Calculations on ZnTaVO6 [Cm, monoclinic] with PBEsol (remark: doubtful: the cell and its end members may not have kept one structure) yield a mixing energy relative to ZnV2O6 and ZnTa2O6 in the C2/m structure of 8.598 meV per atom.